Calculations on Al2AsBi3In2 [R3m] (on the lattice of In2Al2AsSb3) with DFT (r2SCAN) yield a density of states within about 0.2 eV of the Fermi level of 0.034 states/eV per atom. Calculations on HfZnIn2 intermetallic [C2/m] with hybrid DFT (HSE06) yield a volume of 19.9 Å³ per atom.